First-principles data

otherwise hydrogen-covered silicon (110) surface, reaction C2H2(g) → C2H2* (addition to dangling bonds; one C atom bonds to each site) at two top atoms that surface each other across a trough (bare Si and bare Si), surface supercell of 1.25 nm² | HSE06-D3(BJ)//r²SCAN+rVV10 (remark: not checked against measurements) | reactant adsorption energy (negative if bound) -0.21 eV | ΔE_rxn from the separated reactants to the product -3.10 eV
amorphous SiO2 with 4.1 OH per nm², reaction O-H* + SiH4 → O-SiH3* + H2 (first ligand exchange), 1.45 nm² cell | ωB97M-V//r²SCAN+rVV10 (remark: not checked against measurements; one patch of a glass that a learned potential made) | reactant adsorption energy (negative if bound) -0.37 eV | reaction energy after desorption of the gaseous product, relative to the separated reactants -0.84 eV | reaction energy at the most stable site found, from separated reactants to separated products -0.97 eV | E(adsorbed products) − E(separated reactants), before desorption -0.88 eV | desorption energy of the volatile product 0.04 eV
clean Si(001)-2×1, with its top layer of Ge, reaction GeH4(g) → GeH3* + H* (dissociative adsorption) at the two atoms of one dimer (bare Ge and bare Ge), 2.36 nm² cell | rev-vdW-DF2//r²SCAN+rVV10 (remark: not checked against measurements) | reactant adsorption energy (negative if bound) -0.33 eV | ΔE_rxn from the separated reactants to the product -1.43 eV